Task: estimate the RPBE on r2SCAN geometries result for interstitial Mo diffusion in TaN in P6̄2m, no. 189 (remark: not checked against measurements; may not be converged with the cell's size; a lower path may be missing).
Answer: formation energy of the highest transition state for Mo migration, referenced to bulk Mo 10.93 eV

Q: What does ωB97X-D3(BJ) give for gaseous AsMe2(NHtBu) (name: (tert-butylamino)dimethylarsine)?
A: The As Hirshfeld charge is 0.22 e, the lowest Hirshfeld charge on a single methyl ligand is -0.07 e, the q_max (Hirshfeld, single CH3 ligand) is -0.05 e and the Hirshfeld charge on the tert-butylamido ligand is -0.11 e.